Calculated properties

compound & symmetry & functional & remark & energy of mixing from PbSnSeTe and PbSnSTe in the Pmm2 structure [meV/atom] \\
\hline
orthorhombic Pb₂Sn₂SeSTe₂ & No. 25 & hybrid DFT (HSE06) & doubtful: it includes the strain energy of another functional's geometry & 1.799 \\